First-principles data

compound, system, functional, remark, binding energy Eb of the carbon 1s level with respect to the vacuum level of the surface without adsorbates (calibrated to one measured line) [eV]
"SiO2(101) (α-cristobalite, single SiOH: 4.9 nm⁻²)", "C atom (in C3H11HfO6Ti; bonded to 3 H and O; one of 3 alike) of the adsorbed product of the step Hf-O-H* + Ti(OMe)4 → Hf-O-Ti(OMe)3* + MeOH (earlier: HfCl4 binds at O-H and loses Cl as HCl, then H2O replaces the grafted group's Cl with OH, releasing HCl (three times)), coverage 0.61 per nm²", HSE06 ΔSCF on r2SCAN+rVV10 geometries, "its lab check passed, but had no case like this; the product may have lower forms", 292.63